First-principles data

NbW2Mo2 (Cm) by r2SCAN meta-GGA -> min. Nb–1NN distance 2.762 Å, longest Nb–neighbour distance in the first coordination sphere 2.783 Å
TaNbP4 (Cm) by DFT (PBEsol) -> min. Nb–1NN distance 2.554 Å, longest Nb–neighbour distance in the first coordination sphere 3.246 Å
Ta3NbN4 (C2) by r2SCAN meta-GGA -> min. Nb–1NN distance 2.223 Å, longest Nb–neighbour distance in the first coordination sphere 2.271 Å
TaNb3As2P2 (Cm, No. 8) by DFT (PBEsol) -> min. Nb–1NN distance 2.528 Å, longest Nb–neighbour distance in the first coordination sphere 2.591 Å
TaNbO5 (Pm, No. 6) by DFT (PBEsol) -> min. Nb–1NN distance 1.868 Å, longest Nb–neighbour distance in the first coordination sphere 2.240 Å
Nb2Se3 (P2_1/m, No. 11) by r2SCAN meta-GGA -> min. Nb–1NN distance 2.515 Å, longest Nb–neighbour distance in the first coordination sphere 3.033 Å
Hf5NbN6 (C2/m, No. 12) by DFT (PBE) -> min. Nb–1NN distance 2.290 Å, longest Nb–neighbour distance in the first coordination sphere 2.317 Å
NbW3S5Se3 (Pm) by PBE+D3(BJ) -> min. Nb–1NN distance 2.440 Å, longest Nb–neighbour distance in the first coordination sphere 2.560 Å
ordered Ta0.6Nb0.4Ru (P2/m, No. 10) by DFT (PBE) -> min. Nb–1NN distance 2.661 Å, longest Nb–neighbour distance in the first coordination sphere 3.081 Å
NbWO4 (P2_1/c, No. 14) by DFT (PBE) -> min. Nb–1NN distance 2.069 Å, longest Nb–neighbour distance in the first coordination sphere 2.118 Å
TaNb2Se6 (C2/m, No. 12) by PBE+D3(BJ) -> min. Nb–1NN distance 2.562 Å, longest Nb–neighbour distance in the first coordination sphere 2.665 Å
Ta2NbWO8 (C2/m) by DFT (PBE) -> min. Nb–1NN distance 2.033 Å, longest Nb–neighbour distance in the first coordination sphere 2.104 Å
V2TaNbO8 (C2/m, No. 12) by DFT (PBE) -> min. Nb–1NN distance 2.001 Å, longest Nb–neighbour distance in the first coordination sphere 2.017 Å
Ta2Nb3N5 (Cm) by DFT (PBE) -> min. Nb–1NN distance 2.232 Å, longest Nb–neighbour distance in the first coordination sphere 2.245 Å
NbPtSe2Te2 (Pm, No. 6) by r2SCAN+D3(BJ) -> min. Nb–1NN distance 2.571 Å, longest Nb–neighbour distance in the first coordination sphere 3.115 Å